Computed values

tetragonal AlGa4La5 [P4/mmm, #123] by r2SCAN => electronic DOS at the Fermi energy 0.39 per eV per atom
tetragonal La2SeS [P4/mmm, #123] by r2SCAN+rVV10 => electronic DOS at the Fermi energy 0.60 per eV per atom